Simulation summary

compound  space group  case  theory  remark  result
bare Cu(111)  -  reaction HfCp(NMe2)3 → C11H22HfN3* + H* (by C-H scission; HfCp(NMe2)3 = (cyclopentadienyl)tris(dimethylamido)hafnium) at a full inhibitor layer of hexafluoroacetylacetone (enol) (bound by Hhfac → C5HO2F6* + ½ H2; 2.7 per nm²), less one molecule per cell,, 1.48 nm² cell  rev-vdW-DF2//r2SCAN+rVV10  not checked against measurements; a product has no bond to the surface, and might desorb; the inhibitors move aside, over an unknown barrier  reaction energy before product desorption, relative to the separated reactants -0.77 eV
amorphous In-Ga-Zn oxide (In:Ga:Zn = 1:1:2)  -  O atom (bonded to 2 In and 2 Zn; 3.29 Å from the defect) at interstitial H (charge +1; as a hydroxyl; nearest metals Zn at 2.3 Å, In at 2.6 Å, In at 2.8 Å, Ga at 2.8 Å and Zn at 3.3 Å)  LAK on r2SCAN geometries  such values missed their lab check; a learned potential made the glass  C_Q(¹⁷O) 2.46 MHz
dissociation of adsorbed CH2OH into adsorbed CH2 and OH on the Si-terminated (112) surface of tetragonal WSi2  -  -  rev-vdW-DF2  this method missed its lab check  activation energy (E_a) relative to the adsorbed reactant state 0.87 eV
the reaction NH* → H* + N* on Ru(0001) precovered with 9.8 NH per nm²  -  1.02 nm² cell  RPBE//rev-vdW-DF2  not checked against measurements  reaction energy with each species adsorbed separately 0.41 eV
H2O2 + Ge(SiH3)3(SiH2OH) → H2O + Ge(SiH3)3(OSiH2OH) (in water)  -  undissociated molecules at 1 mol/L in pure water, no explicit solvent  ωB97M-V/SMD//B3LYP-D4  checked against only a few measurements  change in Gibbs energy on reaction at 25 °C -432.9 kJ mol⁻¹; electronic reaction energy ΔE -448.3 kJ mol⁻¹
polar Pca2₁ phase of ZrO2 with 3.12 cat.% Ga and 3.12 cat.% Nb  -  stress-free, one quasi-random Zr30GaNbO64 cell, uniform polarization reversal with oxygen crossing the cation planes, through Pbcm  HSE06 on r2SCAN+rVV10 geometries  not checked against measurements  polarisation switching barrier 159.8 meV per formula unit
In/Ta co-doped orthorhombic Pbcn ZrO2 with 12.5% In and 12.5% Ta on the cation sites  -  stress-free, one quasi-random Zr24In4Ta4O64 cell  HSE06 on r2SCAN+rVV10 geometries  not checked against measurements  computed energy band gap (counting any defect levels) 5.55 eV
amorphous SiO2 with 4.1 OH/nm²  -  reaction O-SiCl3* + H2O → O-SiCl2(OH)* + HCl (co-reactant's ligand exchange; following O-H* + SiCl4 → O-SiCl3* + HCl; the grafted Si is bonded to one O of the surface), 1.45 nm² cell  transition-state theory on ωB97M-V//r2SCAN+rVV10 with a CCSD(T) cluster correction  r2SCAN+rVV10 missed its lab check on barriers; a higher saddle may lie on the way; one patch of a glass that a learned potential made  log10 of the reaction rate per free site in s⁻¹ from the gas at 1 Torr and 100 °C -4.7; log10 of the reaction rate per free site in s⁻¹ from the gas at 1 Torr and 200 °C -3.6; log10 of the reaction rate per free site in s⁻¹ from the gas at 1 Torr and 300 °C -2.8; log10 of the reaction rate per free site in s⁻¹ from the gas at 1 Torr and 400 °C -2.3; log k (base 10, s⁻¹) referenced to the adsorbed state, T = 100 °C -1.1; log k (base 10, s⁻¹) referenced to the adsorbed state, T = 200 °C 1.3
InGaZnO4  P2/m  complex formed by a H interstitial defect and a F interstitial defect, Ga and Zn ordered in rows, charge 0, C1 symmetry, atom: the defect's H, with 1 O as neighbours  DFT-r2SCAN  -  largest wavenumber from the one-atom partial Hessian (rest of the lattice frozen) 3523 cm⁻¹; Einstein wavenumber along the intermediate principal axis (all other atoms fixed) 1028 cm⁻¹; ν̃_E (softest axis, all other atoms fixed) 801 cm⁻¹
O vacancy with added S near the amorphous SiO2/amorphous InGaZnO4 interface  -  1.3 Å into the amorphous InGaZnO4 from interface 1  DFT-r2SCAN  one site in one model; includes a wider rearrangement of the stack; not checked against measurements  binding energy of S relative to a free S atom (positive if bound), charge state +1 before and after binding 3.37 eV
H⁺ fragment ion production via e⁻ + CH2OH → HCHO + H⁺ + 2e⁻ in the gas phase  -  parent molecule: hydroxymethyl radical  B2GP-PLYP-D3(BJ)//ωB97X-D3(BJ)  not checked against measurements  thermochemical onset at 0 K 14.77 eV
reaction O2* → 2 O* on Al-terminated RuAl(100) precovered with 16.7 O per nm²  -  1.07 nm² cell  RPBE//rev-vdW-DF2  the layer has a lower arrangement that the search missed; the barrier may be too high, as the path starts above the reactants' lowest state; the surface itself rearranges; counts from the reactant's rearranged layer; the top may be too high, as its layer is in a higher form than the reactant's; any barrier to entering the layer is left out; no saddle was found on the path  peak energy of the proposed reaction pathway with respect to the gaseous reactant -1.14 eV
CH2CH(CH2)O* + O* → CH2CH(CH)O* + OH* step on the (111) surface of Ir  -  -  optB88-vdW//rev-vdW-DF2  the same calculation in rev-vdW-DF2 missed its lab check  E_act vs. separately adsorbed reactants 1.36 eV
GaSb  -  In atom occupying a Ga lattice site, neutral  DFT-r2SCAN  -  d(In–Sb) for the 4 closest Sb atoms 2.79 Å; force constant k of the In–Sb stretch (4 nearest Sb atoms) 5.5 eV/Å²
otherwise H-passivated Ge(001)-2×1 surface  -  reaction SiCl4(g) → SiCl3* + Cl* (dissociative adsorption) at the two atoms of one dimer (bare Ge and bare Ge), 2.56 nm² cell  transition-state theory on rev-vdW-DF2//r2SCAN+rVV10  r2SCAN+rVV10 missed its lab check on barriers  log10 of the reaction rate per free site in s⁻¹ from the gas at 1 Torr and 300 °C -0.2; log10 of the reaction rate per free site in s⁻¹ from the gas at 1 Torr and 400 °C 0.1; log10 of the reaction rate per free site in s⁻¹ from the gas at 1 Torr and 500 °C 0.3; log k (base 10, s⁻¹) referenced to the adsorbed state, T = 300 °C 7.5; log k (base 10, s⁻¹) referenced to the adsorbed state, T = 400 °C 8.2; log k (base 10, s⁻¹) referenced to the adsorbed state, T = 500 °C 8.7
CH3NHC* → CH3NC* + H* on W(110)  -  -  rev-vdW-DF2  not checked against measurements  reaction energy with each species adsorbed separately -0.62 eV
β-Si3N4  P63/m  Pb on Si's site, net spin 1 μB at charge -1 and 0 μB at charge -2  DD-r2SCAN  one charge is never the lowest (negative U); it has rearranged away from the named sites; such values missed their lab check  vertical emission energy for radiative electron capture at charge state -1 1.01 eV; vertical photoionization energy for electron emission from charge state -2 5.11 eV; vertical emission energy for radiative capture of a hole by the defect in charge state -2 1.84 eV; vertical photoionization energy for hole emission from charge state -1 5.94 eV
GaP  -  Zn atom occupying a Ga lattice site  DFT-HSE06  not checked against measurements  q_max (stable charge states) 0.00 e; lowest value of q among the stable charge states -1 e
pair of neutral C and Co atoms in vacuum  -  lowest electronic state found, head-on collision, by centre-of-mass energy  scalar-relativistic PBE0  not checked against measurements  turning-point distance for a collision energy of 1000 eV 0.338 Å; turning-point distance for a collision energy of 3000 eV 0.2097 Å
electron-impact cracking of SnCl(NH2)3 gas to SnCl(NH2)2⁺ + NH2 + 2e⁻  -  -  B2GP-PLYP-D3(BJ)//ωB97X-D3(BJ)  not checked against measurements  thermochemical onset at 0 K 10.33 eV
amorphous InGaZnO_x (In/Ga/Zn molar ratio 3/2/1)  -  O atom (of a hydroxyl; neighbours Ga at 1.89 Å (which has 3 O), In at 2.13 Å (6 O); H at 1.008 Å; 1.01 Å from the defect) at an O vacancy holding two H (charge +2; as one H on metal and a hydroxyl; the missing O was bonded to 2 In, 1 Ga and 1 Zn; nearest metals Ga at 1.9 Å, Zn at 2.4 Å, In at 2.7 Å, In at 3.0 Å and In at 3.7 Å)  DFT-r2SCAN  not checked against measurements; a learned potential made the glass; without the cell's charged background, about 0.2 eV higher per unit of positive charge; with the core hole its sign may differ  initial-state contribution to the O 1s binding energy shift from the average over O atoms in the defect-free film 0.96 eV; initial-state oxygen 1s core-electron binding energy minus that of the same atom without the defect 1.30 eV
gaseous tris(tert-butoxy)(hydroxy)silane (Si(OH)(OtBu)3)  -  O atom (bonded to C and Si; one of 3 alike), isolated molecule  r2SCAN on r2SCAN+rVV10 geometries  -  net Bader charge of the oxygen atom in the ground state -1.40 e; Bader atomic charge q(O) in the core-hole final state, hole charge counted -0.79 e
(0001) graphite surface  -  one impact of a neutral 42 eV Ar atom, incident along the normal, on a line that passes 0.08 Å from C at the top and 1.36 Å from C at the top, slab at 0 K, depths below the host's highest atom, negative above it  r2SCAN molecular dynamics  one trajectory, not a mean  projectile depth at 0.9 fs -3.42 Å; projectile depth at 5.5 fs -2.77 Å; projectile depth at 10.1 fs -2.12 Å; projectile depth at 15 fs -1.48 Å; projectile depth at 19.8 fs -0.98 Å; projectile depth at 22.3 fs -0.81 Å
amorphous InGaZnO_x (In/Ga/Zn molar ratio 4/1/1)  -  In atom (neighbours O at 2.12, 2.13, 2.14, 2.15 and 2.18 Å; nearest metal In at 2.99 Å; 2.16 Å from the defect) with the most spin in its sphere at an O vacancy (charge +1; the missing O was bonded to 4 In; nearest metals In at 2.2 Å, In at 2.3 Å, In at 2.5 Å, In at 2.7 Å and Ga at 3.3 Å)  HSE06 on r2SCAN geometries  not checked against measurements; a learned potential made the glass; it may ionize in a larger cell; this method's Ga and In couplings were 30 to 70% too small in two measured radicals; the isotropic part lacks core polarization; this form is never the stable one in HSE06  isotropic hyperfine interaction with the indium-115 nucleus 1439 MHz; ¹¹⁵In A-tensor principal value (smallest by absolute value) 1390 MHz; second-strongest principal hyperfine coupling to the indium-115 nucleus 1392 MHz; ¹¹⁵In hyperfine interaction along the principal axis of strongest coupling 1535 MHz
LiTaO3  R3c  LiNbO3-type structure, in compression along [10-10], other stresses relaxed  DFT-r2SCAN  past the first instability in r2SCAN  transverse strain perpendicular to the loading direction and to [-12-10] at 18% compressive strain 6.2 %; transverse strain perpendicular to the loading direction and to [-12-10] at 20% compressive strain 7.1 %; transverse strain perpendicular to the loading direction and to [-12-10] at 21% compressive strain 7.7 %; transverse strain perpendicular to the loading direction and to [-12-10] at 21.5% compressive strain 7.9 %
amorphous InGaZnO_x (In/Ga/Zn molar ratio 5/1/6)  -  In atom (with a share of the trapped electrons; neighbours O at 2.10, 2.23, 2.31 and 2.47 Å; nearest metal Zn at 2.65 Å; 2.6 Å from the defect) at interstitial H (charge -1; as a hydroxyl; nearest metals Zn at 2.5 Å, In at 2.6 Å, In at 2.6 Å, Ga at 2.7 Å and Zn at 2.9 Å)  DFT-r2SCAN  a learned potential made the glass; it may ionize in a larger cell; metals trap two of the electrons, and in HSE06 such forms are almost never as stable as charge +1  number of s electrons gained within the atom's sphere on introducing the defect 0.16
otherwise clean Si(001)-(2×1) with a Ge top layer  -  reaction SiH2* → Si* + H2(g) (elimination from an adsorbed fragment; the group's H leaves with one of its own H atoms) bridging neighbouring atoms of two dimers in one row (Ge and Ge), 2.36 nm² cell  RPBE//r2SCAN+rVV10  not checked against measurements; the reference surface relaxed to a lower form  ΔE‡ 1.84 eV; activation energy of the reverse reaction starting from the adsorbed products 1.05 eV
calcium-doped ZrO2 in the polar Pca2_1 phase, Ca on 3.12% of cation sites with compensating V_O on 1.56% of O sites  -  stress-free, one quasi-random Zr31CaO63 cell, uniform polarization reversal with oxygen crossing the cation planes, through Pbcm  DFT-r2SCAN  the same calculation in r2SCAN+rVV10 missed its lab check; real films switch at far lower fields  forward-switching intrinsic E_c, from the steepest gradient of the energy–polarization path 15.5 MV/cm; backward intrinsic coercive field (maximum-slope estimate from the switching path) 15.4 MV/cm
hydrogenated amorphous silicon carbonitride (a-SiCN:H, 39 at.% H, Si36N22C28H54 cell)  -  one H2O molecule, at one cell's bottleneck, centred 2.03 Å from the nearest atom of the undisturbed glass, closest contact H to H 1.46 Å  r2SCAN+rVV10  the glass is a bond-switching model; for the intact gas, which may also react with the glass  jump distance 2.2 Å; largest net atomic displacement in the glass network on barrier crossing 0.3 Å; barrier height of that single hop above the higher of its two minima, at coarser numerical settings 0.00 eV; single-jump E_a from the more stable side (coarser settings) 0.13 eV
LaPdSb  P63/mmc  r2SCAN structure  r2SCAN + spin-orbit coupling  without dispersion, so weakly bound layers or chains may lie too far apart  Sharvin conductance per unit area through the (0001) plane 0.0292 ×10¹⁵ S/m²; Sharvin conductance per unit area through the (10-10) plane 0.0584 ×10¹⁵ S/m²; Sharvin conductance per unit area through the (11-20) plane 0.0584 ×10¹⁵ S/m²; Sharvin conductance per unit area through the (10-11) plane 0.0543 ×10¹⁵ S/m²
Al6Re  Cmcm  Re-on-Al antisite defect, site of multiplicity 8 and symmetry ..m  PBEsol + dilute-defect thermodynamics  not checked against measurements  Arrhenius formation energy at 300 °C at exact stoichiometry 2.89 eV; effective formation energy at 300 °C with 0.2 at.% excess Al 4.16 eV; effective formation energy at 300 °C with 0.2 at.% excess Re 1.08 eV
dissociation of SiH3OCH(CH2N(CH3)2)(CH3)* into dmap* and SiH3* on the Ni(111) surface  -  dmap: 1-dimethylamino-2-propoxide  rev-vdW-DF2  this method missed its lab check; the path may rise further; it probably has a faster way to split; only an estimate, as no saddle converged; further bonds break past the saddle  activation energy (E_a) relative to the adsorbed reactant state 0.19 eV; transition-state energy referenced to the vapour-phase reactant -0.60 eV